Calculated properties

formula & symmetry & method & result & experiment \\
\hline
Sn$_{4}$Sb$_{3}$ & #166 & rev-vdW-DF2 & density 6.68 g/cm3; E$_{hull}$ (compound itself excluded from the hull) -14 meV atom⁻¹; density of states at the Fermi energy 0.34 per eV per atom & - \\
Co$_{2}$BeB$_{2}$ & #127 & DFT-r2SCAN & density 6.41 g/cm3; E$_{hull}$ (compound itself excluded from the hull) 9 meV atom⁻¹; atomization energy per atom 5.38 eV per atom; density of states at the Fermi energy 0.29 per eV per atom & - \\
MnRuAl$_{3}$ & #99 & DFT-r2SCAN & density 5.71 g/cm3; E$_{hull}$ (compound itself excluded from the hull) 59 meV atom⁻¹; atomization energy per atom 4.59 eV per atom; density of states at the Fermi energy 0.19 per eV per atom & - \\
InGe$_{2}$Te$_{4}$ & #166 & rVV10 & density 6.02 g/cm3; E$_{hull}$ (compound itself excluded from the hull) 31 meV atom⁻¹; density of states at the Fermi energy 0.49 per eV per atom & - \\
In$_{3}$O & #166 & DFT-r2SCAN & density 6.95 g/cm3; atomization energy per atom 3.25 eV per atom; density of states at the Fermi energy 0.31 per eV per atom & - \\
Pd$_{5}$TlTe & #123 & r²SCAN+rVV10 & density 11.56 g/cm3; atomization energy per atom 4.07 eV per atom; density of states at the Fermi energy 0.435 per eV per atom & - \\
MgSc$_{3}$N$_{4}$ & #221 & DFT-PBEsol & density 4.06 g/cm3; E$_{hull}$ (compound itself excluded from the hull) 139 meV atom⁻¹; density of states at the Fermi energy 0.53 per eV per atom & - \\
ZrGe (zirconium monogermanide) & #62 & DFT-r2SCAN & density 7.23 g/cm3; E$_{hull}$ (compound itself excluded from the hull) -27 meV atom⁻¹; atomization energy per atom 5.65 eV per atom; density of states at the Fermi energy 0.17 per eV per atom & - \\
InBi (indium bismuthide) & #129 & r²SCAN+rVV10 & density 8.82 g/cm3; E$_{hull}$ (compound itself excluded from the hull) 12 meV atom⁻¹; atomization energy per atom 2.62 eV per atom; density of states at the Fermi energy 0.23 per eV per atom & - \\
Li$_{2}$Ca$_{6}$Sc$_{4}$O$_{11}$ & #166 & DFT-PBEsol & density 3.43 g/cm3; E$_{hull}$ (compound itself excluded from the hull) 90 meV atom⁻¹; density of states at the Fermi energy 0.34 per eV per atom & - \\
B20 cobalt monogermanide & #198 & DFT-r2SCAN & density 9.05 g/cm3; atomization energy per atom 4.32 eV per atom; density of states at the Fermi energy 0.25 per eV per atom & CoGe (Ni3Sn4 type, C2/m): density 8.24 g/cm³ (pycnometric) \\
Na$_{2}$ZnF$_{4}$ & #55 & DFT-r2SCAN & density 3.73 g/cm3; E$_{hull}$ (compound itself excluded from the hull) -5 meV atom⁻¹; atomization energy per atom 3.85 eV per atom & - \\
GeSiTe$_{3}$ & #160 & r²SCAN+D4 & density 5.81 g/cm3; E$_{hull}$ (compound itself excluded from the hull) 86 meV atom⁻¹; density of states at the Fermi energy 0.28 per eV per atom & - \\
vysotskite (palladium(II) sulfide) & #84 & r²SCAN+rVV10 & density 6.69 g/cm3; E$_{hull}$ (compound itself excluded from the hull) -128 meV atom⁻¹; atomization energy per atom 4.23 eV per atom & density 6.7 g/cm³ (300 K), cohesive energy 3.8 eV per atom \\
alpha-SnO & P4/nmm & HSE06+D3 & density 6.81 g/cm3; E$_{hull}$ (compound itself excluded from the hull) 59 meV atom⁻¹ & density 6.446 g/cm³ (tetragonal) \\
Ba$_{4}$O$_{3}$ & #166 & r²SCAN+rVV10 & density 5.50 g/cm3; E$_{hull}$ (compound itself excluded from the hull) 44 meV atom⁻¹; atomization energy per atom 4.88 eV per atom; density of states at the Fermi energy 0.40 per eV per atom & - \\
HfNH & #166 & r²SCAN+rVV10 & density 10.20 g/cm3; E$_{hull}$ (compound itself excluded from the hull) 81 meV atom⁻¹; atomization energy per atom 5.90 eV per atom & - \\
Cu$_{2}$HgSiTeS$_{3}$ & #8 & DFT-r2SCAN & density 5.66 g/cm3; E$_{hull}$ (compound itself excluded from the hull) 91 meV atom⁻¹; atomization energy per atom 3.38 eV per atom & - \\
Zn$_{7}$O$_{6}$S & #5 & DFT-r2SCAN & density 5.48 g/cm3; E$_{hull}$ (compound itself excluded from the hull) 44 meV atom⁻¹; atomization energy per atom 3.66 eV per atom & - \\
MgAl & Pm-3m & DFT-r2SCAN & density 2.26 g/cm3; atomization energy per atom 2.58 eV per atom; density of states at the Fermi energy 0.338 per eV per atom & - \\
LaRu2Ga2B & P4/mmm & DFT-r2SCAN & density 8.23 g/cm3; atomization energy per atom 5.41 eV per atom; density of states at the Fermi energy 0.237 per eV per atom & - \\
BaZn$_{2}$Ga$_{2}$N$_{4}$ & #84 & DFT-r2SCAN & density 6.53 g/cm3; E$_{hull}$ (compound itself excluded from the hull) 47 meV atom⁻¹; atomization energy per atom 3.80 eV per atom & - \\
Li2FeRhO4 & P2/m & r²SCAN+U & density 5.33 g/cm3; E$_{hull}$ (compound itself excluded from the hull) 4 meV atom⁻¹ & - \\
ZrAuTl & #216 & DFT-r2SCAN & density 11.83 g/cm3; E$_{hull}$ (compound itself excluded from the hull) 42 meV atom⁻¹; atomization energy per atom 4.09 eV per atom & - \\